Calculated properties

r²SCAN gives PdCuAuAl [F-43m, no. 216] (under 5 GPa) a density of states within about 0.2 eV of the Fermi level of 0.293 states/eV per atom and a mean Fermi velocity of 11.84 10⁵ m/s.